Simulation summary

| compound | space group | case | theory | remark | result | expt. |
|---|---|---|---|---|---|---|
| Sr2Au3Bi | Fmmm | - | DFT-r2SCAN | - | formation energy from the elements -0.79 eV/atom | - |
| cubic LiCuTe | F-43m, #216 | - | r²SCAN+rVV10 | - | computed VBM–CBM gap 1.38 eV | - |
| monoclinic In2Se2S | Cc, #9 | - | DFT-HSE06 | - | computed VBM–CBM gap 1.96 eV | - |
| (010) orthorhombic Ca3Ga3Si2 surface | Cmcm, #63 | - | DFT-r2SCAN | - | WF 2.54 eV | - |
| ZnWO4 | P2/c | - | r²SCANh | - | computed minimum direct band gap 4.24 eV; computed band gap with SOC 4.19 eV; crystallographic density D_x 7.96 g/cc; energy relative to competing phases -56 meV/atom | density 7.872 g/cm³ (sanmartinite, X-ray density) |
| trigonal Ni2SnSe3 | P-3m1, #164 | - | DFT (LDA) | - | volume 17.8 A^3/atom | - |
| W5N6 | P63/mcm | (21-30) surface | DFT-r2SCAN | - | surface energy 2.86 J/m2 | - |
| 3R-MoSe2 | R3m | C on Se's site | r²SCAN+rVV10, against HSE06's band edges | - | acceptor level position above E_v 0.77 eV; ionization energy of the deepest defect level, measured from the nearer band edge 0.64 eV | - |
| (01-12) trigonal RhSi2O(PO4)3 surface | P321, #150 | - | DFT-r2SCAN | - | WF 8.03 eV | - |
| CuIn31Te16S32 | Cm | no spin | r²SCAN+rVV10 | - | volume 30.7 A^3/atom | - |
| monoclinic KGdSiS4 | P21/m, #11 | - | DFT-r2SCAN | the magnetic order is undecided | largest atom-resolved magnetic moment 6.98 μB; volume magnetization μ_0M 0.00 T; energy of the lowest non-ferromagnetic order relative to the ferromagnetic state 0.0 meV per magnetic atom | - |
| cubic Cu3Ru4O12 | Im-3, #204 | double counting: fixed, kelvin: 600 | r²SCAN+DMFT at 600 K with a fixed double counting, paramagnetic | - | DMFT bandgap E_g in the PM phase 0.0 eV; DMFT long-time local moment along one axis in the paramagnetic state, maximum over sites 0.69 μB; maximum instantaneous local moment along a single axis (DMFT) 1.72 μB | - |
| orthorhombic GdMnO3 | - | - | DFT-r2SCAN | - | shear modulus G 73 GPa; elastic modulus 191 GPa | - |
| monoclinic Ti2Nb5Mo4 | C2/m, #12 | - | DFT-r2SCAN | - | formation energy from the elements -0.07 eV/atom | - |
| (310) A15 Nb3Te surface | - | - | r²SCAN+rVV10 | - | surface energy 2.23 J/m2 | - |
| YAG (Y3Al5O12) | - | Ho interstitial (Ho_i) | the study of a defect in DD-RSH-CAM (with r²SCAN's lattice and size correction) | - | depth of the deepest CTL from the closest band edge (DD-RSH-CAM functional) 1.59 eV | - |
| Cu2ZnGeTe3S | Cm | - | DFT-HSE06 | - | volume 25.1 A^3/atom | - |
| rhombohedral Ga3AlO6 | R-3, #148 | - | r²SCAN+rVV10 | - | formation energy from the elements -2.44 eV/atom | - |
| cubic Ca2SiO4 | Fd-3m, #227 | - | DFT-r2SCAN | - | crystallographic density D_x 3.38 g/cc; energy relative to competing phases 231 meV/atom; cohesive energy 5.98 eV/atom | Ca2SiO4 (β, P21/c): density 3.28 g/cm³ (293 K) |
| NaGaTe2 | I4/mcm | - | r²SCANh | - | computed VBM–CBM gap 1.05 eV | - |
| (021) orthorhombic Li3Sr2Ge5 surface | Ibam, #72 | - | DFT-r2SCAN | - | surface energy 0.66 J/m2 | - |
| tetragonal AlIr2O6 | P42/mnm, #136 | neutral O vacancy (V_O), in the oxygen-rich limit | DFT-r2SCAN | - | energy of formation 3.74 eV | - |
| Hf7Zr(CN2)4N8 | P3m1 | - | r²SCANh | - | magnetization M 0.00 Bohr magnetons per atom | - |
| tetragonal Ba6Al2O8(O2) | I4/m, #87 | - | DFT-r2SCAN | - | electronic dielectric permittivity ε_el (r2SCAN meta-GGA) 3.53 | - |